{"formula": "HfCrIr2", "sg": "P4/mmm", "xc": "r2SCAN meta-GGA", "states at the Fermi level [per eV per atom]": 0.44}
{"formula": "ThAl", "sg": "Cmcm, #63", "xc": "r2SCAN meta-GGA", "states at the Fermi level [per eV per atom]": 0.61}
{"formula": "Y6Mg23", "sg": "Fm-3m, #225", "xc": "r2SCAN meta-GGA", "states at the Fermi level [per eV per atom]": 0.59}
{"formula": "Ba3In2Sn2", "sg": "Immm", "xc": "r2SCAN meta-GGA", "states at the Fermi level [per eV per atom]": 0.35}
{"formula": "CaCu6In6", "sg": "Immm, #71", "xc": "r2SCAN meta-GGA", "states at the Fermi level [per eV per atom]": 0.30}
{"formula": "Sc3WFe8", "sg": "R3m, #160", "xc": "r2SCAN meta-GGA", "states at the Fermi level [per eV per atom]": 0.55}
{"formula": "Ta2Nb3Ru", "sg": "Cmmm", "xc": "r2SCAN meta-GGA", "states at the Fermi level [per eV per atom]": 0.64}
{"formula": "HfNi9Ga2", "sg": "P4/mmm, #123", "xc": "r2SCAN meta-GGA", "states at the Fermi level [per eV per atom]": 0.60}
{"formula": "Ni6Pt2Ge", "sg": "C2/m", "xc": "r2SCAN meta-GGA", "states at the Fermi level [per eV per atom]": 0.90}
{"formula": "Ba3Ag4As4", "sg": "Immm, #71", "xc": "r²SCAN+rVV10", "states at the Fermi level [per eV per atom]": 0.12}
{"formula": "La2Zn17", "sg": "R-3m, #166", "xc": "r2SCAN meta-GGA", "states at the Fermi level [per eV per atom]": 0.21}
{"formula": "Mg3Fe3O8", "sg": "R-3m, #166", "xc": "r²SCAN+U", "states at the Fermi level [per eV per atom]": 0.18}